Calculated properties

Formula & Space group & Method & Result \\
\hline
tetragonal Ba2TiMoO6 & I4/mmm & r²SCAN+U & Ti quadrupolar coupling constant C$_Q$ (absolute value) 15.3 MHz; highest ν$_{NQR}$(Ti) 3.28 MHz; electric field gradient (EFG) V$_{zz}$ at molybdenum nuclei -9.19 ×10²¹ V/m²; EFG asymmetry parameter η at the Mo site 0.00; Mo quadrupolar coupling constant C$_Q$ (absolute value) 4.89 MHz; highest ν$_{NQR}$(Mo) 1.47 MHz \\
monoclinic Au$_6$ZnGa$_2$ intermetallic & C2/m & r²SCAN & Ga quadrupolar coupling constant C$_Q$ (absolute value) 21.5 MHz; highest ν$_{NQR}$(Ga) 10.8 MHz \\